- orthorhombic Ba2 Ca1 Cl6 (space group Immm, no. 71): r2SCAN+rVV10 V/N 30 Å³ per atom
- cubic caesium hexachlorogermanate (Cs2GeCl6) (space group Fm-3m, no. 225): r2SCAN+rVV10 mean net atomic charge of Cs from Bader analysis 0.87 e, mean net atomic charge of Ge from Bader analysis 1.93 e, mean net atomic charge of Cl from Bader analysis -0.61 e
- orthorhombic Pr3 Tl5 (space group Cmcm, no. 63): r2SCAN meta-GGA bulk modulus B 56 GPa
- tetragonal Ca2 In1 Zn7 (space group P-4m2, no. 115): r2SCAN meta-GGA average QTAIM atomic volume of Ca 14.8 Å^3, average QTAIM atomic volume of Zn 20.1 Å^3, average QTAIM atomic volume of In 24.6 Å^3
- Y2In3Ga2 (space group Cmmm): r2SCAN meta-GGA enthalpy of formation -0.5 eV atom⁻¹
- rhombohedral manganese disulfate (Mn(SO4)2) (space group R3, no. 146): r2SCAN+U m_h (∥ ab) 9.5 m₀, effective mass of holes in the c direction 9.1 m₀
- orthorhombic Mg5 Rh6 Sc1 (space group Cmmm, no. 65): r2SCAN meta-GGA V/N 15 Å³ per atom
- orthorhombic Ag6 Ca1 Y5 (space group Cmmm, no. 65): r2SCAN meta-GGA width of the hyperbolic region 0.00 eV, absorptive part ε_2 of the interband dielectric function averaged from 800 to 2500 nm 27